DFT results

At the HSE06 level, MnNi2Ga (P4/mmm) (on the lattice of MnIr2Ga) shows a calculated electronic band gap of 0.00 eV. Experiment gives unstrained MnNi2Ga (phase not stated) a band gap of 0 eV (metallic, no gap).

At the LDA level, titanite-type CaGe2O5 (C2/c) shows a calculated electronic band gap of 3.07 eV.

At the HSE06 level, Sn2PbGeSe8 (P2/m) (under +3% shear between [100] and [010]) shows a calculated electronic band gap of 0.00 eV.

According to r2SCANh, ScGaAl2N4 (Cmmm) has a calculated electronic band gap of 3.39 eV.